Computed values

We ran r²SCAN on an O atom (bonded to 1 In, 1 Ga and 2 Zn; 3.76 Å from the defect) at an O vacancy holding one H (charge +1; as H on metal; the missing O was bonded to 1 Ga and 2 Zn; nearest metals Ga at 1.7 Å, Zn at 2.0 Å, Ga at 3.0 Å, Zn at 3.1 Å and Ga at 3.7 Å) in low-density a-InGaZnO₄ model with ρ = 5.53 g·cm⁻³ (remark: such values missed their lab check; a learned potential made the glass) and found that its ¹⁷O C_Q is 2.27 MHz and its quadrupole asymmetry parameter η is 0.60.
When an O atom (bonded to 2 In and 1 Zn; 3.69 Å from the defect) at interstitial H (charge -1; as a hydroxyl; nearest metals Zn at 2.7 Å, Ga at 2.7 Å, Zn at 2.7 Å, In at 2.8 Å and In at 3.0 Å) in amorphous In-Ga-Zn oxide (In:Ga:Zn = 4:2:3) is calculated with HSE06 on r2SCAN geometries (remark: such values missed their lab check; a learned potential made the glass; metals trap two of the electrons, and in HSE06 such forms are almost never as stable as charge +1; includes a lasting rearrangement of the glass), the ¹⁷O C_Q is 4.79 MHz.
We ran r2SCAN with semicore states on an O atom (bonded to 2 In and 1 Ga at 1.84 to 2.10 Å) in a-In-Ga-O (cation ratio In:Ga = 1:1) (pristine structure from quench run 3) (remark: such values missed their lab check; a learned potential made the glass) and found that its ¹⁷O C_Q is 5.31 MHz.
When an O atom (bonded to 1 Ga and 3 Zn; 3.25 Å from the defect) at interstitial H (charge -1; as H on metal; nearest metals Zn at 1.7 Å, Zn at 1.7 Å, Zn at 2.9 Å, Ga at 3.0 Å and Zn at 3.3 Å) in non-crystalline In–Ga–Zn oxide with [In]:[Ga]:[Zn] = 1:3:6 is calculated with LAK on r2SCAN geometries (remark: such values missed their lab check; a learned potential made the glass; usually not the lowest form at this charge; includes a lasting rearrangement of the glass; the sign means little, as η is near 1), the ¹⁷O C_Q is 1.37 MHz.
We ran LAK on r2SCAN geometries on an O atom (bonded to 3 In and 1 Zn; 3.52 Å from the defect) at interstitial H (charge +1; as a hydroxyl; nearest metals In at 2.5 Å, In at 2.5 Å, In at 3.0 Å, In at 3.0 Å and In at 3.0 Å) in amorphous In-Ga-Zn oxide (In:Ga:Zn = 5:1:3) (remark: such values missed their lab check; a learned potential made the glass) and found that its ¹⁷O C_Q is 2.04 MHz.
We ran HSE06 on r2SCAN geometries on an O atom (bonded to 2 In and 1 Ga; 3.75 Å from the defect) at an O vacancy holding two H (charge +2; as one H on metal and a hydroxyl; the missing O was bonded to 1 In, 1 Ga and 2 Zn; nearest metals In at 1.8 Å, Zn at 2.0 Å, Zn at 2.2 Å, Ga at 2.4 Å and Zn at 3.6 Å) in non-crystalline In–Ga–Zn oxide with [In]:[Ga]:[Zn] = 2:1:1 (remark: such values missed their lab check; a learned potential made the glass) and found that its ¹⁷O C_Q is 6.03 MHz.
We ran LAK on r2SCAN geometries on an O atom (bonded to 4 In at 2.14 to 2.32 Å) in a-In-Zn-O (cation ratio In:Zn = 5:1) (pristine structure from quench run 1) (remark: such values missed their lab check; a learned potential made the glass) and found that its ¹⁷O C_Q is -1.74 MHz.
We ran r2SCAN with semicore states on an O atom (bonded to 2 In, 1 Ga and 1 Zn at 1.88 to 2.23 Å) in amorphous In-Ga-Zn oxide (In:Ga:Zn = 2:1:2) (defect-free, quenched sample 3) (remark: such values missed their lab check; a learned potential made the glass) and found that its ¹⁷O C_Q is 4.44 MHz.
When an O atom (bonded to 3 Ga at 1.87 to 1.92 Å) in amorphous-phase Ga₂O₃ (pristine structure from quench run 3) is calculated with LAK on r2SCAN geometries (remark: such values missed their lab check; a learned potential made the glass), the ¹⁷O C_Q is 3.96 MHz.
We ran r²SCAN on an O atom (bonded to 2 In, 1 Ga and 1 Zn; 3.20 Å from the defect) at an O vacancy holding one H (charge -1; as H on metal; the missing O was bonded to 2 In and 1 Ga; nearest metals Ga at 1.6 Å, In at 1.9 Å, In at 2.3 Å, In at 3.2 Å and Zn at 3.3 Å) in non-crystalline In–Ga–Zn oxide with [In]:[Ga]:[Zn] = 1:2:1 (remark: such values missed their lab check; a learned potential made the glass; metals trap two of the electrons, and in HSE06 such forms are almost never as stable as charge +1) and found that its ¹⁷O C_Q is 3.37 MHz and its quadrupole asymmetry parameter η is 0.57.
When an O atom (bonded to 3 Ga; 2.70 Å from the defect) at an O vacancy holding one H (charge +1; as H on metal; the missing O was bonded to 3 Ga; nearest metals Ga at 1.8 Å, Ga at 2.0 Å, Ga at 2.0 Å, Zn at 3.2 Å and Ga at 3.4 Å) in a-Ga-Zn-O (cation ratio Ga:Zn = 5:1) is calculated with HSE06 on r2SCAN geometries (remark: such values missed their lab check; a learned potential made the glass; includes a lasting rearrangement of the glass), the ¹⁷O C_Q is 6.79 MHz.
We ran r²SCAN on an O atom (bonded to 1 In, 1 Ga and 1 Zn; 3.31 Å from the defect) at interstitial H (charge -1; as a hydroxyl; nearest metals Ga at 2.4 Å, Zn at 2.4 Å, Ga at 2.6 Å, In at 2.8 Å and Zn at 2.9 Å) in amorphous In-Ga-Zn oxide (In:Ga:Zn = 2:2:1) (remark: such values missed their lab check; a learned potential made the glass; it may ionize in a larger cell; metals trap two of the electrons, and in HSE06 such forms are almost never as stable as charge +1) and found that its ¹⁷O C_Q is 4.30 MHz and its quadrupole asymmetry parameter η is 0.77.
We ran LAK on r2SCAN geometries on an O atom (bonded to 1 In and 4 Zn; to 1 In and 3 Zn without the defect; 3.82 Å from the defect) at interstitial H (charge -1; as a hydroxyl; nearest metals Zn at 2.3 Å, Zn at 2.4 Å, Zn at 2.5 Å, Zn at 2.7 Å and Zn at 2.9 Å) in a-In-Zn-O (cation ratio In:Zn = 1:3) (remark: such values missed their lab check; a learned potential made the glass; it may ionize in a larger cell; metals trap two of the electrons, and in HSE06 such forms are almost never as stable as charge +1; includes a lasting rearrangement of the glass) and found that its ¹⁷O C_Q is -3.01 MHz.
We ran LAK on r2SCAN geometries on an O atom (bonded to 2 In and 2 Zn at 1.97 to 2.33 Å) in non-crystalline In–Ga–Zn oxide with [In]:[Ga]:[Zn] = 5:1:6 (pristine structure from quench run 2) (remark: such values missed their lab check; a learned potential made the glass; the sign means little, as η is near 1) and found that its ¹⁷O C_Q is 2.03 MHz.
We ran HSE06 on r2SCAN geometries on an O atom (bonded to 2 In and 2 Zn at 1.99 to 2.17 Å) in non-crystalline In–Ga–Zn oxide with [In]:[Ga]:[Zn] = 3:1:1 (pristine structure from quench run 3) (remark: such values missed their lab check; a learned potential made the glass) and found that its ¹⁷O C_Q is 3.29 MHz.
We ran HSE06 on r2SCAN geometries on an O atom (bonded to 3 In and 1 Zn; 3.18 Å from the defect) at interstitial H (charge -1; as a hydroxyl; nearest metals Zn at 2.5 Å, In at 2.8 Å, In at 2.8 Å, Ga at 3.0 Å and Ga at 3.1 Å) in non-crystalline In–Ga–Zn oxide with [In]:[Ga]:[Zn] = 4:1:1 (remark: such values missed their lab check; a learned potential made the glass; it may ionize in a larger cell; metals trap two of the electrons, and in HSE06 such forms are almost never as stable as charge +1) and found that its ¹⁷O C_Q is -1.89 MHz.
We ran LAK on r2SCAN geometries on an O atom (bonded to 4 In at 2.15 to 2.63 Å) in amorphous In-Ga-Zn oxide (In:Ga:Zn = 10:1:1) (defect-free, quenched sample 2) (remark: such values missed their lab check; a learned potential made the glass) and found that its ¹⁷O C_Q is 0.69 MHz.
When an O atom (bonded to 1 In and 2 Zn; to 1 In and 3 Zn without the defect; 1.45 Å from the defect) at interstitial H (charge +1; as a hydroxyl; nearest metals Zn at 2.3 Å, Zn at 2.4 Å, In at 2.6 Å, In at 2.6 Å and In at 2.8 Å) in non-crystalline In–Ga–Zn oxide with [In]:[Ga]:[Zn] = 3:1:2 is calculated with HSE06 on r2SCAN geometries (remark: such values missed their lab check; a learned potential made the glass), the ¹⁷O C_Q is 3.25 MHz.
We ran LAK on r2SCAN geometries on an O atom (bonded to 3 In and 1 Zn; 3.18 Å from the defect) at interstitial H (charge -1; as H on metal; nearest metals Zn at 1.6 Å, Zn at 1.9 Å, Zn at 2.1 Å, Zn at 2.3 Å and Zn at 3.0 Å) in non-crystalline In–Ga–Zn oxide with [In]:[Ga]:[Zn] = 2:1:3 (remark: such values missed their lab check; a learned potential made the glass; usually not the lowest form at this charge) and found that its ¹⁷O C_Q is 3.19 MHz.
We ran LAK on r2SCAN geometries on an O atom (bonded to 2 Ga and 1 Zn at 1.83 to 2.02 Å) in amorphous Ga-Zn oxide (Ga:Zn = 2:1) (defect-free, quenched sample 1) (remark: such values missed their lab check; a learned potential made the glass) and found that its ¹⁷O C_Q is 5.74 MHz.